crystal	space group	theory	net magnetic moment [μB/atom]
La2As	I4/mmm, tetragonal	r²SCAN+rVV10	0.25
Cs2Co3S4	Ibam, orthorhombic	r²SCAN	0.00
BaFe2Al9	P6/mmm, hexagonal	r²SCAN	0.00
Y4AlSb	F-43m, cubic	r²SCAN	0.11
MgZr2Co3	P4/mmm, tetragonal	r²SCAN	0.00
MgTi2V	P4/mmm	r²SCAN	0.28
herbertsmithite (Cu3Zn(OH)6Cl2)	-	r²SCAN	0.00
SrCa2Zn	Cmcm, orthorhombic	r²SCAN	0.08